DFT results

With hybrid DFT (HSE06), we obtain for the Nb_i defect in Si (charge +1, spin 1, about C3v symmetry, nucleus: Nb with 10 Si at 2.44 to 2.81 Å, part of the defect and with the most spin) (remark: sensitive to the k-mesh) a net spin on the atom (in its Voronoi cell) of 0.864 electrons, a net s spin on the atom (in its PAW sphere) of 0.007 electrons, a net p spin on the atom (in its PAW sphere) of 0.007 electrons and a net d spin on the atom (in its PAW sphere) of 0.729 electrons.

Calculations on N on C's site next to a vacancy of Si in 3C-SiC [F-43m] (3C polytype, charge 0, spin 3/2, about C3v symmetry, nucleus: Si with 4 C at 1.84 to 1.90 Å, 1.84 Å from the atom with the most spin, mean of 3 alike) with r²SCAN on HSE06 geometries (remark: a state with opposed spins is lower; not HSE06's ground state) yield a net spin on the atom (in its Voronoi cell) of 0.007 electrons.

Calculations on the In_Hf defect in monoclinic HfO2 [No. 14] (charge +1, spin 1, about C1 symmetry, nucleus: In with 7 O at 2.08 to 2.50 Å, part of the defect, 2.21 Å from the atom with the most spin) with hybrid DFT (HSE06) (remark: a lower, rearranged state exists) yield a net spin on the atom (in its Voronoi cell) of -0.003 electrons, a net s spin on the atom (in its PAW sphere) of -0.008 electrons, a net p spin on the atom (in its PAW sphere) of -0.007 electrons and a net d spin on the atom (in its PAW sphere) of 0.007 electrons.

Calculations on P on Si's site next to interstitial F in α-quartz SiO2 [P3221] (charge +1, spin 1/2, about C1 symmetry, nucleus: Si with 4 O at 1.59 to 1.68 Å, 1.68 Å from the atom with the most spin) with hybrid DFT (HSE06) (remark: HSE06, which gave the structure, may spread the hole too far) yield a net spin on the atom (in its Voronoi cell) of -0.002 electrons, a net s spin on the atom (in its PAW sphere) of -0.003 electrons, a net p spin on the atom (in its PAW sphere) of -0.007 electrons and a net d spin on the atom (in its PAW sphere) of 0.002 electrons.

With r²SCAN on HSE06 geometries, we obtain for the V_Si–V_N complex in beta-Si3N4 (charge 0, spin 1/2, on the N site with 3 Si at a mean 1.73 Å, about Cs symmetry, nucleus: Si with 4 N at 1.70 to 1.77 Å, 3.41 Å from the atom with the most spin, mean of 2 alike) a net spin on the atom (in its Voronoi cell) of 0.000 electrons.